formula	space group	case	theory	remark	result
ordered NbW0.5Mo0.5Se4	No. 25	-2.25% strain applied along the [001] axis	r²SCAN+D3(BJ)	doubtful: the average over energy may be far from the value at the Fermi level itself, and can even change the other way	density of states within about 0.4 eV of the Fermi level 0.432 states/eV per atom
Mo3B	No. 63	-	MS2	doubtful: it includes the strain energy of another functional's geometry	energy of formation -0.1 eV/atom
ordered PbZr0.5Ti0.5O3	No. 25	-0.75% biaxial strain parallel to (001)	DFT (PBEsol)	-	lattice constant a 3.978 Å; lattice constant b 7.874 Å; lattice constant c 4.331 Å; density 7.952 g/cm³; mean distance to the nearest neighbour 2.028 Å; shortest distance from O to its first shell of neighbours 1.757 Å
Ti2VWMn4	No. 166	-	revPBE	-	net moment 0.1 μB/atom